Computed values

## TiAu4 in #87, (001)-plane biaxial strain: -1%
r2SCAN meta-GGA results
energy relative to the unstrained cell: 1.196 meV/atom
mean in-plane stress, positive in tension: -1.025 GPa

## CdMg7S6Se2 in #156
DFT (PBEsol) results
electron effective mass: 0.26 m_e

## MgHg2STe2 in #8, P = 1 GPa
RS-DDH results
theoretical band gap: 0.83 eV

## Y3CoTe in #11
DFT (PBEsol) results
density of states within about 0.2 eV of the Fermi level: 0.815 states/eV per atom